We ran RPBE//r²SCAN+rVV10 on the reaction C(CH3)3* → H* + CH2C(CH3)2(g) (β-hydride elimination; the group's β H atom goes to the In atom that bore the alkyl) at two bonded surface atoms (In-C(CH3)3 and bare P) on otherwise clean A-face InP(111) in the 2×2 reconstruction (1.80 nm² surface cell) (remark: not checked against measurements; its electronic state is in doubt) and found that its reaction energy to the separated products is 0.53 eV and its ΔEr to the adsorbed product state, prior to desorption is 0.60 eV.

We ran HSE06 on the Zn_Ga-Zn_Ga complex in β-Ga2O3 (C2/m) (charge -1, spin 1/2, on the Ga site with 4 O at a mean 1.84 Å and the Ga site with 4 O at a mean 1.84 Å, about Cs symmetry, nucleus: O with 1 Ga at 1.97 Å and 2 Zn at 1.99 Å, with the most spin) and found that its ¹⁷O principal hyperfine coupling constant (smallest in magnitude) is 63.5 MHz, its ¹⁷O HFC principal value Aii (second largest in magnitude) is 64.8 MHz, its largest-magnitude principal value of the ¹⁷O hyperfine tensor is -316 MHz and its core-polarization contribution to the ¹⁷O isotropic hyperfine coupling constant is 109 MHz.